Calculated properties

Task: estimate the r²SCAN result for tetragonal LiNO4Zn (space group #82).
Answer: conduction-band effective mass 0.57 mₑ

Q: What does PBEsol give for orthorhombic ordered Cs0.5Rb0.5Te (space group #26)?
A: The incompressibility is 14 GPa.